vdW-DF-cx gives monoclinic ordered NbBr3.5Cl0.5 (Cm) (remark: doubtful) a hole effective mass m_h* harmonically averaged over directions of 4.891 mₑ.
DFT-PBEsol gives rhombohedral ordered ZnSn0.5Si0.5O3 (R3) a hole effective mass m_h* harmonically averaged over directions of 2.447 mₑ, a G_H of 102.0 GPa, an isotropic Young's modulus in the Voigt–Reuss–Hill (VRH) scheme of 264.5 GPa, a highest Gamma-point phonon wavenumber of the calculated cell of 742.8 1/cm, a mixing enthalpy with respect to R3c ZnSnO3 and R3c ZnSiO3 of 11.67 meV atom⁻¹ and a Poisson's ratio (Voigt–Reuss–Hill average) of 0.296.
LAK gives orthorhombic SiP (Cmc21) a hole effective mass m_h* harmonically averaged over directions of 0.876 mₑ.
rVV10 predicts that a sheet of monoclinic ThTe3 (thorium tritelluride) (P21/m) (thickness of 2 layers) has a hole effective mass m_h* harmonically averaged over directions of 0.919 mₑ.
DFT-PBEsol predicts that RbYCdAs2 (Cmc21) has a hole effective mass m_h* harmonically averaged over directions of 0.415 mₑ.
DFT (LDA) gives monoclinic ordered Mg0.5Cd0.25Zn0.25O (Pm) a hole effective mass m_h* harmonically averaged over directions of 1.040 mₑ.
DFT (LDA) predicts that Al3Nb3N8 (P-6) (remark: doubtful) has a hole effective mass m_h* harmonically averaged over directions of 1.323 mₑ.
DFT-PBEsol gives rhombohedral NaScSTe (R3m) a hole effective mass m_h* harmonically averaged over directions of 0.309 mₑ, a G_H of 28.57 GPa, an isotropic Young's modulus in the Voigt–Reuss–Hill (VRH) scheme of 70.82 GPa, a stiffness matrix element C11 of 97.47 GPa and a stiffness matrix element C12 of 26.46 GPa.
rev-vdW-DF2 predicts that a sheet of rhombohedral CdCl2 (cadmium chloride) (R-3m) (1L nanosheet) (remark: doubtful) has a hole effective mass m_h* harmonically averaged over directions of 1.085 mₑ.
DFT-PBE gives rhombohedral ordered NaTa0.5Nb0.5O3 (R3) (remark: doubtful) a hole effective mass m_h* harmonically averaged over directions of 3.382 mₑ.
PBE+U gives rhombohedral silver copper bromide (AgCuBr2) (R3m) a hole effective mass m_h* harmonically averaged over directions of 0.638 mₑ.
DFT-PBEsol predicts that cubic perovskite strontium stannate (remark: doubtful) has a hole effective mass m_h* harmonically averaged over directions of 0.973 mₑ.
r²SCAN+rVV10 predicts that rhombohedral tin hafnium oxide (SnHfO3) (R-3) has a hole effective mass m_h* harmonically averaged over directions of 0.535 mₑ.
DFT-PBE predicts that orthorhombic magnesium tantalum vanadium oxide (MgTaVO6) (Amm2) (remark: doubtful: the cell isn't fully relaxed) has a hole effective mass m_h* harmonically averaged over directions of 3.695 mₑ and a mixing enthalpy with respect to Amm2 MgV2O6 and Amm2 MgTa2O6 of 10.31 meV atom⁻¹.
rev-vdW-DF2 gives trigonal ScAgP2S6 (P-31c) a hole effective mass m_h* harmonically averaged over directions of 2.096 mₑ.
vdW-DF-C09 gives monoclinic GaAl5PSb5 (Pm) a hole effective mass m_h* harmonically averaged over directions of 0.150 mₑ.
DFT-PBEsol predicts that Y2Sc3InN6 (C2/m) has a hole effective mass m_h* harmonically averaged over directions of 0.577 mₑ.
DFT-PBEsol predicts that monoclinic SiAs2O7 (P21/c) (remark: doubtful) has a hole effective mass m_h* harmonically averaged over directions of 2.333 mₑ.
DFT-PBE gives Mg2Cd4SSe5 (P3m1) a hole effective mass m_h* harmonically averaged over directions of 0.345 mₑ.
DFT-PBEsol predicts that monoclinic ordered In0.2Al0.8P0.5Sb0.2As0.3 (Cm) has a hole effective mass m_h* harmonically averaged over directions of 0.317 mₑ and a mixing enthalpy with respect to Cm In2Al8P5Sb5 and Cm In2Al8P5As5 of 8.095 meV atom⁻¹.
r²SCAN+rVV10 gives cubic yttrium calcium cadmium selenide (Y4CaCdSe8) (F-43m) a hole effective mass m_h* harmonically averaged over directions of 0.566 mₑ.
DFT-PBE gives trigonal ordered Na0.5Li0.5Se0.5S0.5 (P3m1) a hole effective mass m_h* harmonically averaged over directions of 1.347 mₑ.
mBJ predicts that HfZrTiGeO8 (Pmmm) has a hole effective mass m_h* harmonically averaged over directions of 2.160 mₑ.
DFT-PBE gives monoclinic Mg5HgSTe2Se3 (Cm) a hole effective mass m_h* harmonically averaged over directions of 0.485 mₑ.
DFT-PBEsol gives rhombohedral ordered Y2Al0.5Ga0.5N3 (R3) a hole effective mass m_h* harmonically averaged over directions of 0.932 mₑ and a mixing enthalpy with respect to R3 Y2AlN3 and R3 Y2GaN3 of 3.908 meV atom⁻¹.
PW91 gives rhombohedral ordered Cd0.5Zn0.5Te0.75Se0.25 (R3m) a hole effective mass m_h* harmonically averaged over directions of 0.161 mₑ.
DFT-PBE predicts that monoclinic ordered ZnIn0.5AlGa0.5O4 (Cm) (remark: doubtful) has a hole effective mass m_h* harmonically averaged over directions of 1.490 mₑ.
DFT-PBE predicts that ZrSiC2 (P63mc) has a hole effective mass m_h* harmonically averaged over directions of 0.677 mₑ.
DFT-PBE predicts that ilmenite-type ZnSnO3 (R-3) has a hole effective mass m_h* harmonically averaged over directions of 2.574 mₑ.
DFT (r2SCAN) gives tetragonal ordered LuSi2Ta0.5Nb0.5O8 (P-4m2) a hole effective mass m_h* harmonically averaged over directions of 2.463 mₑ.
DFT-PBEsol gives cubic ordered Na0.75Li0.25H (Pm-3m) a hole effective mass m_h* harmonically averaged over directions of 0.959 mₑ, a G_H of 23.67 GPa, an isotropic Young's modulus in the Voigt–Reuss–Hill (VRH) scheme of 55.00 GPa, a highest Gamma-point phonon wavenumber of the calculated cell of 913.9 1/cm, a Poisson's ratio (Voigt–Reuss–Hill average) of 0.162 and a longitudinal acoustic velocity (polycrystalline average) of 6.619 km/s.
DFT (r2SCAN) predicts that tetragonal ordered Al0.5In0.25Ga0.25Sb (P-42m) has a hole effective mass m_h* harmonically averaged over directions of 0.134 mₑ and a mixing enthalpy with respect to P-43m Al3InSb4 and P-43m InGa3Sb4 of 1.954 meV atom⁻¹.